Computed values

Task: estimate the rev-vdW-DF2 result for SiH<sub>3</sub>N(CH<sub>3</sub>)<sub>2</sub>/ScSi(010) (Sc/Si-terminated, axis convention c < a < b) (remark: some starts fell apart, so it may be short-lived).
Answer: longest Si–H bond in the adsorbed species 1.62 Å